amorphous mixed oxide of indium, gallium and zinc in the atomic proportions 3:2:1, O atom (bonded to 3 In; 3.54 Å from the defect) at interstitial H (charge -1; as H on metal; nearest metals Ga at 1.6 Å, Ga at 2.9 Å, In at 3.0 Å, Zn at 3.5 Å and Ga at 3.5 Å) by HSE06 on r2SCAN geometries (remark: such values missed their lab check; a learned potential made the glass; usually not the lowest form at this charge) => quadrupole coupling C_Q of ¹⁷O 5.73 MHz
amorphous In-Ga oxide (In:Ga = 2:1), O atom (bonded to 1 In and 2 Ga; 3.37 Å from the defect) at an O vacancy (charge +2; the missing O was bonded to 2 In and 2 Ga; nearest metals In at 2.1 Å, Ga at 2.2 Å, In at 2.2 Å, Ga at 2.5 Å and Ga at 3.7 Å) by LAK on r2SCAN geometries (remark: such values missed their lab check; a learned potential made the glass) => quadrupole coupling C_Q of ¹⁷O 2.79 MHz
amorphous mixed oxide of indium, gallium and zinc in the atomic proportions 1:1:4, O atom (bonded to 1 In and 3 Zn; 3.44 Å from the defect) at an O vacancy (charge 0; the missing O was bonded to 1 Ga and 2 Zn; nearest metals Ga at 1.5 Å, Zn at 1.7 Å, Zn at 2.2 Å, Zn at 3.1 Å and Zn at 3.2 Å) by HSE06 on r2SCAN geometries (remark: such values missed their lab check; a learned potential made the glass) => quadrupole coupling C_Q of ¹⁷O 3.88 MHz
amorphous In-Ga-Zn oxide (In:Ga:Zn = 5:1:6), O atom (bonded to 2 In and 2 Zn at 2.08 to 2.16 Å), defect-free, quenched sample 7 by r2SCAN with semicore states (remark: such values missed their lab check; a learned potential made the glass) => quadrupole coupling C_Q of ¹⁷O 2.66 MHz
amorphous Ga-Zn oxide (Ga:Zn = 5:1), O atom (bonded to 3 Ga; 2.84 Å from the defect) at an O vacancy (charge +2; the missing O was bonded to 2 Ga and 1 Zn; nearest metals Ga at 2.1 Å, Ga at 2.5 Å, Zn at 2.6 Å, Ga at 2.9 Å and Ga at 3.3 Å) by DFT (r2SCAN) (remark: such values missed their lab check; a learned potential made the glass; includes a lasting rearrangement of the glass) => quadrupole coupling C_Q of ¹⁷O 6.38 MHz, field-gradient asymmetry η 0.09
amorphous In-Ga-Zn oxide (In:Ga:Zn = 2:1:3), O atom (bonded to 2 Ga and 2 Zn at 1.90 to 2.03 Å), defect-free, quenched sample 7 by r2SCAN with semicore states (remark: such values missed their lab check; a learned potential made the glass) => quadrupole coupling C_Q of ¹⁷O -1.10 MHz
amorphous indium-zinc oxide (1:2 In:Zn), O atom (bonded to 1 In and 3 Zn; 2.56 Å from the defect) at an O vacancy holding two H (charge 0; as two H on metals; the missing O was bonded to 2 In and 1 Zn; nearest metals Zn at 1.8 Å, In at 1.9 Å, In at 2.4 Å, In at 3.1 Å and Zn at 3.6 Å) by LAK on r2SCAN geometries (remark: such values missed their lab check; a learned potential made the glass; the sign means little, as η is near 1) => quadrupole coupling C_Q of ¹⁷O -1.49 MHz
amorphous indium-zinc oxide (1:3 In:Zn), O atom (bonded to 2 In and 2 Zn; 3.73 Å from the defect) at an O vacancy holding one H (charge -1; as H on metal; the missing O was bonded to 3 In and 1 Zn; nearest metals Zn at 1.8 Å, In at 1.9 Å, Zn at 2.0 Å, In at 2.8 Å and In at 3.7 Å) by HSE06 on r2SCAN geometries (remark: such values missed their lab check; a learned potential made the glass; it may ionize in a larger cell; metals trap two of the electrons, and in HSE06 such forms are almost never as stable as charge +1; includes a lasting rearrangement of the glass) => quadrupole coupling C_Q of ¹⁷O -2.06 MHz
amorphous mixed oxide of indium, gallium and zinc in the atomic proportions 1:3:2, O atom (bonded to 1 In and 2 Ga; 2.94 Å from the defect) (the lower in coupling of 2 such) at interstitial H (charge -1; as H on metal; nearest metals Ga at 1.8 Å, In at 1.9 Å, Ga at 3.1 Å, Ga at 3.3 Å and Ga at 3.3 Å) by LAK on r2SCAN geometries (remark: such values missed their lab check; a learned potential made the glass; usually not the lowest form at this charge; includes a lasting rearrangement of the glass) => quadrupole coupling C_Q of ¹⁷O 4.88 MHz
amorphous mixed oxide of indium, gallium and zinc in the atomic proportions 1:4:1, O atom (bonded to 1 In, 2 Ga and 1 Zn at 1.85 to 2.24 Å), no defects, quench #3 by r2SCAN with semicore states (remark: such values missed their lab check; a learned potential made the glass) => quadrupole coupling C_Q of ¹⁷O -2.02 MHz
amorphous gallium-zinc oxide (1:1 Ga:Zn), O atom (bonded to 1 Ga and 2 Zn; 2.72 Å from the defect) at interstitial H (charge +1; as a hydroxyl; nearest metals Zn at 2.5 Å, Ga at 2.5 Å, Ga at 2.5 Å, Ga at 2.6 Å and Zn at 2.8 Å) by DFT (r2SCAN) (remark: such values missed their lab check; a learned potential made the glass; includes a lasting rearrangement of the glass) => quadrupole coupling C_Q of ¹⁷O 3.79 MHz, field-gradient asymmetry η 0.42
amorphous indium-gallium oxide (1:5 In:Ga), O atom (bonded to 1 In and 2 Ga; 2.85 Å from the defect) (the higher in coupling of 2 such) at an O vacancy holding two H (charge +2; as one H on metal and a hydroxyl; the missing O was bonded to 3 Ga; nearest metals Ga at 1.9 Å, Ga at 1.9 Å, Ga at 3.1 Å, Ga at 3.8 Å and Ga at 3.9 Å) by DFT (r2SCAN) (remark: such values missed their lab check; a learned potential made the glass) => quadrupole coupling C_Q of ¹⁷O 7.00 MHz, field-gradient asymmetry η 0.57